r²SCAN+DMFT at 600 K with a fixed double counting, paramagnetic gives Hf4NbC4 (I4/m) an energy gap from paramagnetic DMFT of 0.0 eV, a correlation-induced mass enhancement calculated with DMFT of 1.10, a γ per formula unit (DMFT) of 10.9 mJ/(mol K²), a maximum root-mean-square z component of the instantaneous local moment in DMFT of 1.69 Bohr magnetons and a maximum persistent local magnetic moment along one axis in the paramagnetic state (DMFT) of 0.10 Bohr magnetons.
PBEsol+DMFT at 600 K with a fixed double counting, paramagnetic gives TiFeCoGe (F-43m) (double counting: fixed, bands: pbesol, kelvin: 600) an energy gap from paramagnetic DMFT of 0.0 eV, a correlation-induced mass enhancement calculated with DMFT of 2.00, a γ per formula unit (DMFT) of 29.0 mJ/(mol K²), a maximum persistent local magnetic moment along one axis in the paramagnetic state (DMFT) of 0.65 Bohr magnetons and a maximum root-mean-square z component of the instantaneous local moment in DMFT of 1.76 Bohr magnetons.
PBEsol+DMFT at 600 K with a fixed double counting, paramagnetic gives Ti6Mn6Co3Ga2Si (P-3m1) (double counting: fixed, bands: pbesol, kelvin: 600) an energy gap from paramagnetic DMFT of 0.0 eV, a correlation-induced mass enhancement calculated with DMFT of 1.69, a γ per formula unit (DMFT) of 100.4 mJ/(mol K²), a maximum persistent local magnetic moment along one axis in the paramagnetic state (DMFT) of 0.83 Bohr magnetons and a maximum root-mean-square z component of the instantaneous local moment in DMFT of 2.20 Bohr magnetons.
r²SCAN+DMFT at 600 K with J = 0.1 eV and a fixed double counting, paramagnetic gives Mg4Hf3VN8 (R-3m) (j: 0.1, double counting: fixed, bands: r2scan, kelvin: 600) an energy gap from paramagnetic DMFT of 0.0 eV, a maximum persistent local magnetic moment along one axis in the paramagnetic state (DMFT) of 0.66 Bohr magnetons and a maximum root-mean-square z component of the instantaneous local moment in DMFT of 1.55 Bohr magnetons.
PBEsol+DMFT at 600 K with a fixed double counting, paramagnetic predicts that AgNiPd3Se4 (P21) (double counting: fixed, bands: pbesol, kelvin: 600) has an energy gap from paramagnetic DMFT of 0.0 eV, a correlation-induced mass enhancement calculated with DMFT of 1.27, a γ per formula unit (DMFT) of 16.0 mJ/(mol K²), a maximum persistent local magnetic moment along one axis in the paramagnetic state (DMFT) of 0.20 Bohr magnetons and a maximum root-mean-square z component of the instantaneous local moment in DMFT of 1.03 Bohr magnetons.
PBEsol+DMFT at 600 K with a fixed double counting, paramagnetic gives VRu4Si3 (Im-3m) (double counting: fixed, bands: pbesol, kelvin: 600) an energy gap from paramagnetic DMFT of 0.0 eV, a correlation-induced mass enhancement calculated with DMFT of 1.57, a γ per formula unit (DMFT) of 14.1 mJ/(mol K²), a maximum persistent local magnetic moment along one axis in the paramagnetic state (DMFT) of 0.77 Bohr magnetons and a maximum root-mean-square z component of the instantaneous local moment in DMFT of 1.93 Bohr magnetons.
r²SCAN+DMFT at 600 K with a fixed double counting, paramagnetic predicts that Co3Mo8N12 (P-31m) (double counting: fixed, bands: r2scan, kelvin: 600) has an energy gap from paramagnetic DMFT of 0.0 eV, a maximum persistent local magnetic moment along one axis in the paramagnetic state (DMFT) of 0.89 Bohr magnetons and a maximum root-mean-square z component of the instantaneous local moment in DMFT of 1.67 Bohr magnetons.
r²SCAN+DMFT at 600 K with a fixed double counting, paramagnetic gives CoRhGe (Cmcm) (double counting: fixed, bands: r2scan, kelvin: 600) an energy gap from paramagnetic DMFT of 0.0 eV, a maximum persistent local magnetic moment along one axis in the paramagnetic state (DMFT) of 0.63 Bohr magnetons and a maximum root-mean-square z component of the instantaneous local moment in DMFT of 1.50 Bohr magnetons.